Simulation summary

free-standing HfO₂ slab (parent phase: polar orthorhombic Pca21, orientation: (111), cation layers: 5), polar c axis, +1.5% in-plane biaxial strain, 1 OH⁻ on the P+ face and 1 H⁺ on the P− face per 46 Å² | r²SCAN+rVV10 (remark: not checked against measurements; sensitive to the arrangement of H; the k-mesh can miss a band edge) | electron affinity (EA) based on the bulk conduction band edge, on the face with positive polarisation charge: 2.14 eV | electron affinity from the bulk CBM at the negative polar surface: 1.52 eV
4 Ru atoms clustered on an α-cristobalite SiO₂(101) surface having 4.9 single surface hydroxyls (one OH per Si) per nm², putative global minimum, unreacted with the surface | HSE06+D3(BJ)//r²SCAN+rVV10 (remark: the same calculation in r2SCAN+rVV10 missed its lab check; may include a change of the surface itself; rests on an intact structure that is metastable against reacting with the surface) | energy gain per atom on clustering of isolated adatoms (positive if clustering is favourable): 1.99 eV